Computed values

Mn-Pd-Pt compound Mn2Pd3Pt3 (Pmmm) by DFT (r2SCAN) => E_f -0.44 eV/atom
Ti2Sn(PO4)3 (R-3c) by r2SCAN+U => E_f -2.65 eV/atom
Nb2Pd4Au3 (C2/m) by DFT (r2SCAN) => E_f -0.33 eV/atom
Y3ZrPt12 (P4/mmm) by DFT (r2SCAN) => E_f -1.08 eV/atom